First-principles data

| formula | space group | functional | result |
|---|---|---|---|
| GaNiS2 | P-4m2 | DFT (r2SCAN) | d ln μ/d ln V of the magnetic moment μ 0.32; bulk modulus under hydrostatic loading 89.5 GPa |
| BaMg2Ti2O7 | Imm2 | DFT (r2SCAN) | electron effective mass m* 2.40 m0 |
| Fe4NbPt5 | P4/mmm | DFT (r2SCAN) | ρλ along the worst axis 37.7 ×10⁻¹⁶ Ω m² |
| Lu3Mg2MnS8 | R-3m | DFT (r2SCAN) | occupied S 3p band center relative to the Fermi level -2.60 eV |
| CoFeMnTa | F-43m | DFT (r2SCAN) | bulk modulus K 207 GPa |
| S3Sr | P-421m | DFT (r2SCAN) | sulfur 3p occupation number per atom 4.5; S 3p-band center vs. VBM (occupied states) -3.13 eV |
| NaO4RbZn3 | Cm | hybrid DFT (HSE06) | theoretical direct band gap 2.93 eV; theoretical band gap in the presence of spin-orbit coupling 2.93 eV |
| InNiO6Pu | P-31c | hybrid DFT (HSE06) | theoretical VBM–CBM gap 2.49 eV |